DFT results

r2SCAN on r2SCAN+rVV10 geometries gives an isolated slab with 8 metal-atom layers built from bulk P21/c ZrO₂ in the (011) orientation (H₂O uptake: 4 per 38 Å² per face) (remark: the same calculation in r2SCAN+rVV10 missed its lab check) a γ_surf (mean of both faces, relative to the crystal and free H2O at 0 K) of -0.5 J/m2 and an E_ads per H₂O on the clean slab (negative if exothermic) of -1.251 eV. r2SCAN+rVV10 gives one Cu atom on a free-standing 1H-MoS₂ monolayer with a top-bottom S vacancy pair at the closest possible separation (remark: not checked against measurements) an energy barrier for passing through the monolayer from the landing site of 3.00 eV. ωB97M(2)//PBE0-D3(BJ) gives the gas-phase reaction GaBr3(NHMe2) → GaBr3 + HNMe2 (remark: this method missed its lab check) a bond strength as the dissociation enthalpy at T = 298 K of 153.3 kJ/mol. HSE06 ΔSCF on r2SCAN geometries gives a Ga atom (with a share of the trapped electrons; neighbours O at 1.87, 1.92 and 1.96 Å; nearest metal Zn at 2.35 Å; 2.56 Å from the defect) at interstitial H (charge -1; as a hydroxyl; nearest metals Zn at 2.3 Å, Zn at 2.5 Å, Ga at 2.6 Å, Zn at 2.6 Å and Ga at 2.7 Å) in am-InGaZnO₄ (remark: not checked against measurements; a learned potential made the glass; metals trap two of the electrons, and in HSE06 such forms are almost never as stable as charge +1; without the cell's charged background, about 0.2 eV higher per unit of positive charge) a ΔE_B(Ga 2p) with respect to the pristine-film Ga average of -0.65 eV. DFT (PBEsol) gives the band of the C-C stretch of CH3 bonded to C (mixed with the rock of CH3 bonded to C; skeletal bend at S bonded to C and two Cu; one mode per cell) at the reacting site after the step EtSH → SEt* + H* (EtSH dissociates at a bond to H) on Cu(111) (clean) (0.9 nm² surface cell) (remark: such values missed their lab check in r2SCAN+rVV10; the product may have lower forms) a harmonic vibrational frequency of 1044 cm^-1. rev-vdW-DF2 predicts that the dissociation of adsorbed CH₃N into adsorbed CH₂N and H on Rh(111) (remark: not checked against measurements) has a reaction energy with each species adsorbed separately of 0.17 eV. r2SCAN-D4//ωB97X-D3(BJ) gives the gas-phase DEA reaction CHF₃ + e⁻ → CHF₂ + F⁻ (remark: not checked against measurements) an E_th (thermochemical, 0 K) of 1.99 eV. DD-r2SCAN gives Y on Mg's site in MgO [Fm-3m] (in its lowest form at each charge) (remark: not checked against measurements) a relaxation volume in charge state +1 with the Fermi level at the valence band maximum of 12.7 Å^3, a relaxation volume ΔV_rel of the +1 charge state, Fermi energy at the conduction band edge of 23.1 Å^3, a biaxial strain coefficient of the formation energy ((001) plane, tensile strain positive) in charge state +1, Fermi energy at the valence-band maximum of -201 meV/% and a linear coefficient of E_f(ε) for uniaxial stress in the [110] direction, ε > 0 in tension, charge state +1, ε_F at the VBM of -94 meV/%. r2SCAN+rVV10 predicts that B1-phase ZnO with Li occupying 4.17% and Ga occupying 4.17% of cation sites (unstressed, disorder represented by a single Zn₄₄Li₂Ga₂O₄₈ quasirandom cell) (remark: not checked against measurements) has an a-axis lattice constant of 4.246 Å. r2SCAN+rVV10 predicts that polar orthorhombic (Pca21) ZrO₂ with Lu on 6.25% of the cation sites and Nb on 6.25% of the cation sites (stress-free, one Zr₂₈Lu₂Nb₂O₆₄ SQS, homogeneous ferroelectric reversal, oxygen shifting across the cation planes via the Pbcm phase) (remark: this method missed its lab check; real films switch at far lower fields) has an E_c (intrinsic, max. path slope, forward) of 13.7 MV/cm and an ideal coercive field from the steepest point of the switching energy profile, backward of 13.7 MV/cm. DD-RSH-CAM predicts that Li on Mg's site in MgAl2O4 spinel [Fd-3m] (remark: a lower state may be missing; this method missed its lab check on levels) has a ZPL (e⁻ capture at q = 0) of 6.66 eV, a reorganization energy for electron capture by the q = 0 defect of 1.86 eV, a mean phonon energy of the q → q − 1 electron-capture transition with q = 0 of 77 meV, a lower bound to the Huang-Rhys S factor for electron capture at a centre in charge state 0 of 24.2, a classical barrier height E_b for radiationless electron capture at defect charge 0 of 3.08 eV and a photoluminescence peak energy for radiative recombination of a conduction-band electron with the defect in charge state 0 of 4.79 eV. hybrid DFT (HSE06) predicts that a Zn substitutional on Hf in ordered Hf₀.₅Zr₀.₅O₂ [P2₁, monoclinic] (ordered alloy) (remark: this charge state isn't settled) has a shortest Zn–O bond length, q = +2 of 1.93 Å, a displacement of Zn from the lattice site in charge state +2 of 0.59 Å, a shortest Zn–O bond length, q = 0 of 1.93 Å, a displacement of Zn from the lattice site in charge state 0 of 0.32 Å, a shortest Zn–O bond length, q = -2 of 2.00 Å and a displacement of Zn from the lattice site in charge state -2 of 0.25 Å. CCSD(T)//ωB97X-D3(BJ) gives the gas-phase dissociative ionization e⁻ + LaF3 → LaF2 + F⁺ + 2 e⁻ (remark: not checked against measurements) an E_th (thermochemical, 0 K) of 23.99 eV. CCSD(T)//ωB97X-D3(BJ) predicts that the gas-phase dissociative ionization e⁻ + MoCl3 → MoCl2⁺ + Cl + 2 e⁻ (remark: not checked against measurements) has an E_th (thermochemical, 0 K) of 12.55 eV. PBE0-D3(BJ)//ωB97X-D3(BJ) gives the gas-phase dissociative ionization e⁻ + tBuOH → CH3C(CH2)(CH3)OH + H⁺ + 2 e⁻ (parent molecule: tert-butanol) an E_th (thermochemical, 0 K) of 17.83 eV. HSE06 on r2SCAN geometries gives a Zn atom (neighbours O at 1.98, 2.02, 2.07, 2.09 and 2.26 Å; nearest metal Zn at 2.87 Å; 4.93 Å from the defect) at an O vacancy (charge +1; the missing O was bonded to 1 In and 2 Ga; nearest metals In at 1.4 Å, Ga at 1.8 Å, Ga at 3.2 Å, Ga at 3.3 Å and Ga at 3.4 Å) in a-In–Ga–Zn–O with cation ratio In:Ga:Zn = 1:4:1 (remark: not checked against measurements; a learned potential made the glass; the isotropic part lacks core polarization; this form is never the stable one in HSE06) a contact hyperfine coupling to the Zn-67 nucleus of 10.7 MHz, a smallest-magnitude principal value of the ⁶⁷Zn hyperfine tensor of 10.1 MHz, an intermediate-magnitude principal component of the zinc-67 hyperfine interaction of 10.2 MHz and a largest-magnitude ⁶⁷Zn A-tensor principal component of 12.0 MHz. r2SCAN+rVV10 predicts that polar orthorhombic ZrO₂ whose cation sites are 3.12% La and 3.12% Gd, with 1.56% of the O sites vacant to compensate (zero stress, single Zr₃₀LaGdO₆₃ SQS, lowest-energy unconstrained switching path found, 32 f.u. reversed) (remark: not checked against measurements) has a polarisation switching barrier of 32.7 meV per formula unit. r2SCAN+rVV10 gives the reaction P-O + HF → P-F + H-O of one molecule with one P-O bond in borophosphosilicate glass with three B and two P to 14 Si (modelled as Si28B6P4O75) (at one 1.56 Å bond picked as typical, with the attacked P bonded to 4 O, and the leaving O to 1 P and 1 Si at an angle of 134° to the bond, at the transition state) (remark: the glass is a bond-switching model; the highest of 2 saddles; the H passes by way of another atom; a higher saddle may lie on the way) a Bader charge on the attacked P atom of 3.77 e, a net atomic charge of the leaving O from Bader analysis of -1.50 e, a net atomic charge of the molecule's F from Bader analysis of -0.82 e and a Bader charge q(H) of the transferred atom of 0.67 e. binary-encounter-Bethe (BEB) theory on Hartree-Fock orbitals with an ωB97M-V threshold gives gaseous HfO(OH)2 (name: dihydroxooxohafnium) (remark: not checked against measurements; Hartree-Fock's electronic state may differ from DFT's) a σ_ion (total, electron impact, 100 eV) of 9.37 Å², a σ_ion (total, electron impact, 200 eV) of 7.95 Å², a σ_ion (total, electron impact, 500 eV) of 4.92 Å² and a σ_ion (total, electron impact, 1000 eV) of 3.05 Å². DFT (PBEsol) gives HfO₂ in the monoclinic P21/c phase with cation-site fractions of 12.5% Y and 6.25% Si and a compensating O-site vacancy fraction of 3.12% (unstressed, disorder represented by a single Hf₂₆Y₄Si₂O₆₂ quasirandom cell) (remark: not checked against measurements) a one third of the trace of the optical dielectric tensor of 4.68. ωB97M-V//ωB97X-D3(BJ) gives the unimolecular decomposition MoF₃Cl₂⁻ → F + MoF₂Cl₂⁻ in vacuum (remark: not checked against measurements) an energy change on dissociation at 0 K of 4.70 eV. PBEsol ΔSCF on r2SCAN+rVV10 geometries predicts that an O atom (bonded to C, and to 2 Mo of the surface) of intact adsorbed CO2 on Mo(110), with half a layer of O in threefold hollows (2×1) (coverage 0.89 per nm²) has an E_B(O 1s) (E_F = 0, calibrated to one experimental line) of 531.36 eV. LAK with a full core hole on r2SCAN geometries gives an O atom (neighbours Ga at 1.82 Å (which has 4 O), In at 2.09 Å (5 O), In at 2.13 Å (5 O); 2.74 Å from the defect) at an O vacancy (charge +2; the missing O was bonded to 1 In and 2 Ga; nearest metals In at 2.2 Å, Ga at 3.0 Å, Ga at 3.0 Å, Zn at 3.1 Å and Ga at 3.4 Å) in a-In–Ga–Zn–O with cation ratio In:Ga:Zn = 1:1:2 (convolved with a 1 eV broadening function, energies calibrated on the observed peak of ZnO) (remark: not checked against measurements; a learned potential made the glass) a cross section at the 1st of 3 maxima in the O K-edge NEXAFS spectrum of 0.69 Mb, an O K-edge XAS intensity at the top of peak 2 of 3 (as a cross section) of 0.85 Mb and an O K-edge XAS peak height (absolute cross section, 3rd of 3 peaks) of 0.75 Mb. r2SCAN+rVV10 predicts that bromine adatom on free-standing monolayer hexagonal BN (remark: not checked against measurements) has a binding energy of the free neutral atom to the sheet (positive if bound) of 0.53 eV. LAK on r2SCAN geometries gives an O atom (neighbours Ga at 1.84 Å (which has 3 O), In at 2.13 Å (5 O), In at 2.41 Å (6 O); 3.22 Å from the defect) at an O vacancy (charge +1; the missing O was bonded to 2 In, 1 Ga and 1 Zn; nearest metals Ga at 1.9 Å, In at 2.4 Å, In at 2.5 Å, Zn at 2.5 Å and In at 3.6 Å) in a-In–Ga–Zn–O with cation ratio In:Ga:Zn = 3:1:1 (remark: a learned potential made the glass; it may ionize in a larger cell; this form is never the stable one in HSE06) a s-orbital spin population in the atom's PAW sphere of 0.007 electrons and a p-electron spin moment of the atom within its PAW sphere of 0.028 electrons. r2SCAN+rVV10 predicts that the reaction TiCl* + 3 F* → Ti vacancy + TiF3Cl(g) at a top Ti atom (originally bonded to 4 O and 2 F) on fluorinated anatase TiO2(101), with 10.3 F per nm² (1.16 nm² cell) (remark: not checked against measurements) has a desorption energy of the volatile etch product of 3.61 eV. transition-state theory on optB88-vdW//r2SCAN+rVV10 gives the reaction O-H* + SiMe3(OMe) → O-SiMe3* + MeOH (SiMe3(OMe) = methoxytrimethylsilane) on methylated a-SiO₂ representing SiOCH, with surface densities of 2.8 nm⁻² for Si-CH₃ and 1.4 nm⁻² for OH (lateral cell area 1.45 nm², under 10 Pa of gas) (remark: not checked against measurements; one patch of a glass that a learned potential made; the slab may have a lower form) a k_B T² d ln k_des/dT for the gaseous product at 250 °C of 0.42 eV and a lg(k_des/s⁻¹) for gaseous product desorption, T = 250 °C of 11.9. B2GP-PLYP-D3(BJ)//ωB97X-D3(BJ) gives the gas-phase dissociative electron attachment e⁻ + LaMe2(OH) → LaMe(OH) + CH3⁻ (remark: not checked against measurements) an E_th (thermochemical, 0 K) of 2.58 eV. rev-vdW-DF2//r2SCAN+rVV10 gives the reaction HfBr3* + F* → Hf vacancy + HfFBr3(g) at a top Hf atom (originally bonded to 6 F) on amorphous HfF4 (1.39 nm² cell) (remark: not checked against measurements; a state may be metastable; one site of one small amorphous model) a desorption energy of the volatile etch product of 1.91 eV. scalar-relativistic Hartree-Fock predicts that the bromine–niobium neutral-atom pair in isolation (lowest-energy state found, with respect to the isolated atoms) (remark: not checked against measurements) has an E_int at R = 0.3 Å of 9051.4 eV, an E_int at R = 0.35 Å of 6050.2 eV, an E_int at R = 0.4 Å of 4212.2 eV, an E_int at R = 0.45 Å of 3065.4 eV, an E_int at R = 0.5 Å of 2230.3 eV and an E_int at R = 0.6 Å of 1189.6 eV. rev-vdW-DF2 on r2SCAN+rVV10 geometries predicts that the reaction Si-C + H2 → Si-H + H-C of one molecule with one Si-C bond in amorphous SiOCN containing 11 atomic percent hydrogen (modeled as Si₄₀O₄₀N₁₈C₁₀H₁₄) (at a representative 1.84 Å Si–C bond, attacked Si coordinated by 1 O, 2 N and 1 C, leaving C by 2 H and 2 Si at 106°, 113° and 114° to the bond) (remark: not checked against measurements; the glass is a bond-switching model) has a pre-reactive complex energy relative to the separated reactants (free molecule and empty glass) of -0.15 eV. DFT-LDA gives wurtzite GaN with Zn on 25% of the cation sites and Hf on 25% of the cation sites (stress-free, one quasi-random Ga24Zn12Hf12N48 cell) (remark: not checked against measurements) a thickness-extensional coupling factor squared, k_t² of 20.1 %.